DFT results

r²SCAN+rVV10 run on HfBa2Se4 (Cmce) finished: shear modulus = 21 GPa, Young's modulus = 55 GPa
r²SCAN run on AlCo9Ti2 (P4/mmm) finished: shear modulus = 70 GPa, Young's modulus = 186 GPa
r²SCAN run on Li3Zn4NbS8 (P2) finished: shear modulus = 22 GPa, Young's modulus = 56 GPa
r²SCAN+rVV10 run on Na5Li(C2O4)3 (P1) finished: shear modulus = 20 GPa, Young's modulus = 52 GPa
r²SCAN+rVV10 run on Ba2InAsTe2 (Pnma) finished: shear modulus = 18 GPa, Young's modulus = 45 GPa
r²SCAN+rVV10 run on Nb4SeS (P4mm) finished: shear modulus = 56 GPa, Young's modulus = 139 GPa
r²SCAN+rVV10 run on 1T-TiS2 finished: shear modulus = 31 GPa, Young's modulus = 74 GPa
r²SCAN+rVV10 run on Cd4SiTe6 (Cc) finished: shear modulus = 17 GPa, Young's modulus = 43 GPa